Simulation summary

compound & system & theory & remark & result \\
\hline
an 8-layer stack of MoS2 in AbA BcB CaC AbA BcB CaC AbA BcB stacking & sites lettered from the bottom, anions in capitals & r2SCAN+rVV10 & not checked against measurements & projected weight of the highest-energy valence band state on layer 6 from the bottom 30 %; projected weight of the highest-energy valence band state on layer 7 from the bottom 43 %; projected weight of the highest-energy valence band state on layer 8 from the bottom 16 %; K-point conduction-band minimum (CBM) measured from the upper-surface vacuum level -4.781 eV; fraction of the CBM state localized on layer 1 from the bottom 100 %; fraction of the CBM state localized on layer 2 from the bottom 0.00 % \\
clean (111) facet of Cu & reaction Ti(NMe2)4 → C8H23N4Ti* + H* (by C-H scission; Ti(NMe2)4 = tetrakis(dimethylamido)titanium), 0.88 nm² periodic slab model & rev-vdW-DF2//r2SCAN+rVV10 & r2SCAN+rVV10 missed its lab check on barriers; crowded by its periodic images & transition-state energy relative to the adsorbed state 0.91 eV; saddle-point energy relative to the isolated reactants -0.06 eV \\